Calculated properties

Formula, Symmetry, Functional, Result
Sr5Mo2P7, "P-1, No. 2", r2SCAN+rVV10, "electrons per atom (filled shells, Mo 4d) 5.2; band centre from the valence band top (filled shells, Mo 4d) -2.80 eV; electrons per atom (filled shells, P 3p) 4.2; band centre from the valence band top (filled shells, P 3p) -2.01 eV"
Sc6Ge2SbTe3, "C2/m, No. 12", r2SCAN meta-GGA, "electrons per atom (filled shells, Sb 5s) 1.6; band centre from the Fermi level (filled shells, Sb 5s) -9.90 eV; electrons per atom (filled shells, Sb 5p) 4.0; band centre from the Fermi level (filled shells, Sb 5p) -2.91 eV; electrons per atom (filled shells, Te 5s) 1.7; band centre from the Fermi level (filled shells, Te 5s) -12.25 eV"
Y2Au3In5, "Cmc2_1, No. 36", r2SCAN meta-GGA, "electrons per atom (filled shells, In 5p) 2.2; band centre from the Fermi level (filled shells, In 5p) -3.25 eV"
SrPt2ZnGa2, P-3m1, r2SCAN meta-GGA, "electrons per atom (filled shells, Pt 5d) 9.1; band centre from the Fermi level (filled shells, Pt 5d) -3.52 eV; electrons per atom (filled shells, Zn 3d) 10; band centre from the Fermi level (filled shells, Zn 3d) -7.67 eV; electrons per atom (filled shells, Ga 4s) 1.4; band centre from the Fermi level (filled shells, Ga 4s) -6.74 eV"
Zn4As2P, "Fd-3m, No. 227", r2SCAN meta-GGA, "electrons per atom (filled shells, Zn 3d) 10; band centre from the Fermi level (filled shells, Zn 3d) -7.28 eV; electrons per atom (filled shells, As 4s) 1.8; band centre from the Fermi level (filled shells, As 4s) -10.95 eV; electrons per atom (filled shells, As 4p) 4.5; band centre from the Fermi level (filled shells, As 4p) -2.91 eV"
MgRhP, "Pnma, No. 62", r2SCAN meta-GGA, "electrons per atom (filled shells, Rh 4d) 8.4; band centre from the Fermi level (filled shells, Rh 4d) -3.54 eV; electrons per atom (filled shells, P 3p) 4.0; band centre from the Fermi level (filled shells, P 3p) -5.11 eV"
NiSc7I12, "R-3, No. 148", r2SCAN+rVV10, "electrons per atom (filled shells, Ni 3d) 8.7; band centre from the valence band top (filled shells, Ni 3d) -2.89 eV; electrons per atom (filled shells, Sc 3d) 1.8; band centre from the valence band top (filled shells, Sc 3d) -2.60 eV; electrons per atom (filled shells, I 5p) 5.4; band centre from the valence band top (filled shells, I 5p) -4.22 eV"
BaCa2LaPt, "P4/mmm, No. 123", r2SCAN meta-GGA, "electrons per atom (filled shells, Pt 5d) 9.2; band centre from the Fermi level (filled shells, Pt 5d) -3.51 eV"
Ag5BiSe4, "C2/m, No. 12", r2SCAN meta-GGA, "electrons per atom (filled shells, Ag 4d) 9.8; band centre from the valence band top (filled shells, Ag 4d) -4.17 eV; electrons per atom (filled shells, Bi 6s) 2.0; band centre from the valence band top (filled shells, Bi 6s) -10.92 eV; electrons per atom (filled shells, Bi 6p) 2.3; electrons per atom (filled shells, Se 4p) 4.8"
CoFeRhS4, "P4_122, No. 91", r2SCAN meta-GGA, "electrons per atom (filled shells, S 3p) 4.7; band centre from the Fermi level (filled shells, S 3p) -3.92 eV"
η-AuSn4, Ccce, r2SCAN meta-GGA, "electrons per atom (filled shells, Au 5d) 9.5; band centre from the Fermi level (filled shells, Au 5d) -5.47 eV; electrons per atom (filled shells, Sn 5s) 1.6; band centre from the Fermi level (filled shells, Sn 5s) -6.91 eV; electrons per atom (filled shells, Sn 5p) 2.4; band centre from the Fermi level (filled shells, Sn 5p) -3.42 eV"
Yb2HfH8, "Imm2, No. 44", r2SCAN meta-GGA, "electrons per atom (filled shells, H 1s) 1.1; band centre from the valence band top (filled shells, H 1s) -5.44 eV"
SrCo6S8, R-3, r2SCAN meta-GGA, "electrons per atom (filled shells, Co 3d) 7.7; band centre from the Fermi level (filled shells, Co 3d) -2.04 eV; electrons per atom (filled shells, S 3p) 4.6; band centre from the Fermi level (filled shells, S 3p) -4.38 eV"
Sr2ZnAl3, "Pmm2, No. 25", r2SCAN meta-GGA, "electrons per atom (filled shells, Zn 3d) 10; band centre from the Fermi level (filled shells, Zn 3d) -7.28 eV; electrons per atom (filled shells, Al 3p) 2.8; band centre from the Fermi level (filled shells, Al 3p) -1.83 eV"
Cs2HgPu3O12, "P-1, No. 2", r2SCAN+U, "electrons per atom (filled shells, Pu 5f) 4.8; band centre from the valence band top (filled shells, Pu 5f) -1.99 eV; electrons per atom (filled shells, O 2p) 4.5; band centre from the valence band top (filled shells, O 2p) -2.40 eV"
Fe2Sb3Se, Pm, r2SCAN meta-GGA, "electrons per atom (filled shells, Fe 3d) 6.9; band centre from the Fermi level (filled shells, Fe 3d) -2.09 eV; electrons per atom (filled shells, Sb 5s) 1.7; band centre from the Fermi level (filled shells, Sb 5s) -9.40 eV; electrons per atom (filled shells, Sb 5p) 3.3; band centre from the Fermi level (filled shells, Sb 5p) -3.22 eV"
C7H4Cu2N6, "P2_12_12_1, No. 19", r2SCAN+rVV10, "electrons per atom (filled shells, H 1s) 0.7; band centre from the valence band top (filled shells, H 1s) -7.09 eV"
LaCoIn4, "Pmma, No. 51", r2SCAN meta-GGA, "electrons per atom (filled shells, In 5s) 1.1; band centre from the Fermi level (filled shells, In 5s) -5.99 eV; electrons per atom (filled shells, In 5p) 2.0; band centre from the Fermi level (filled shells, In 5p) -3.45 eV"
La3Rh2Cu4, "C2/m, No. 12", r2SCAN meta-GGA, "electrons per atom (filled shells, Cu 3d) 9.7; band centre from the Fermi level (filled shells, Cu 3d) -3.07 eV"
Ce8C3O4N, "R-3m, No. 166", r2SCAN meta-GGA, "electrons per atom (filled shells, Ce 5d) 1.8; band centre from the Fermi level (filled shells, Ce 5d) -2.73 eV; electrons per atom (filled shells, Ce 4f) 1.1; band centre from the Fermi level (filled shells, Ce 4f) -0.69 eV; electrons per atom (filled shells, C 2p) 3.0; band centre from the Fermi level (filled shells, C 2p) -1.62 eV"
MnNi2AuN, "P4/mmm, No. 123", r2SCAN meta-GGA, "electrons per atom (filled shells, N 2p) 4.4; band centre from the Fermi level (filled shells, N 2p) -6.05 eV"
MgMnGe, "P4/nmm, No. 129", r2SCAN meta-GGA, "electrons per atom (filled shells, Mn 3d) 5.7; band centre from the Fermi level (filled shells, Mn 3d) -3.07 eV; electrons per atom (filled shells, Ge 4s) 1.6; band centre from the Fermi level (filled shells, Ge 4s) -8.90 eV; electrons per atom (filled shells, Ge 4p) 4.0; band centre from the Fermi level (filled shells, Ge 4p) -2.88 eV"
Gd2Cu2O2TeS, P4mm, r2SCAN meta-GGA, "electrons per atom (filled shells, O 2p) 4.8; band centre from the valence band top (filled shells, O 2p) -4.31 eV; electrons per atom (filled shells, Te 5s) 1.7; band centre from the valence band top (filled shells, Te 5s) -11.65 eV; electrons per atom (filled shells, Te 5p) 4.8; band centre from the valence band top (filled shells, Te 5p) -3.06 eV"
Y3Pd5, "P-62m, No. 189", r2SCAN meta-GGA, "electrons per atom (filled shells, Y 4d) 1.9; band centre from the Fermi level (filled shells, Y 4d) -2.76 eV; electrons per atom (filled shells, Pd 4d) 9.3; band centre from the Fermi level (filled shells, Pd 4d) -3.28 eV"
CaAgScTe3, "C2/m, No. 12", r2SCAN+rVV10, "electrons per atom (filled shells, Te 5p) 4.9; band centre from the valence band top (filled shells, Te 5p) -2.78 eV"
Ca2LaAg9, "R-3m, No. 166", r2SCAN meta-GGA, "electrons per atom (filled shells, La 5d) 2.3; band centre from the Fermi level (filled shells, La 5d) -2.16 eV; electrons per atom (filled shells, La 4f) 0.1; band centre from the Fermi level (filled shells, La 4f) -2.15 eV; electrons per atom (filled shells, Ag 4d) 9.9; band centre from the Fermi level (filled shells, Ag 4d) -5.00 eV"
Sc2HfRh3Si3, "Amm2, No. 38", r2SCAN meta-GGA, "electrons per atom (filled shells, Si 3p) 3.0; band centre from the Fermi level (filled shells, Si 3p) -3.48 eV"
Sm2ZrS5, Pnma, r2SCAN meta-GGA, "electrons per atom (filled shells, Sm 5d) 1.8; electrons per atom (filled shells, Zr 4d) 2.6; electrons per atom (filled shells, S 3p) 4.7; band centre from the valence band top (filled shells, S 3p) -2.50 eV"
C14H24F4N4Ti, "P-1, No. 2", r2SCAN+rVV10, "electrons per atom (filled shells, C 2p) 2.9; band centre from the valence band top (filled shells, C 2p) -5.00 eV; electrons per atom (filled shells, F 2p) 5.6; band centre from the valence band top (filled shells, F 2p) -3.85 eV"
Y6Ni2Ir, "Immm, No. 71", r2SCAN meta-GGA, "electrons per atom (filled shells, Y 4d) 2.1; band centre from the Fermi level (filled shells, Y 4d) -1.62 eV; electrons per atom (filled shells, Ni 3d) 8.9; band centre from the Fermi level (filled shells, Ni 3d) -1.96 eV; electrons per atom (filled shells, Ir 5d) 8.1; band centre from the Fermi level (filled shells, Ir 5d) -2.46 eV"
V6IrSi, "Pm-3, No. 200", r2SCAN meta-GGA, "electrons per atom (filled shells, V 3d) 4.0; band centre from the Fermi level (filled shells, V 3d) -1.87 eV; electrons per atom (filled shells, Ir 5d) 7.8; band centre from the Fermi level (filled shells, Ir 5d) -4.09 eV; electrons per atom (filled shells, Si 3p) 3.2; band centre from the Fermi level (filled shells, Si 3p) -3.91 eV"
Mg5Ni9P7, "P-6, No. 174", r2SCAN meta-GGA, "electrons per atom (filled shells, Ni 3d) 8.9; band centre from the Fermi level (filled shells, Ni 3d) -2.45 eV; electrons per atom (filled shells, P 3p) 4.3; band centre from the Fermi level (filled shells, P 3p) -4.88 eV"